Calculated properties

* MoPt2Si3 (#26), uniaxial strain ∥ [001]: -2.25%, transverse dimensions constant: DFT-PBE average DOS within approximately ±0.4 eV of the Fermi level 0.214 states/eV per atom, ΔE vs. the undeformed cell 8.914 meV atom⁻¹, applied uniaxial stress (σ > 0 for tension) -8.697 GPa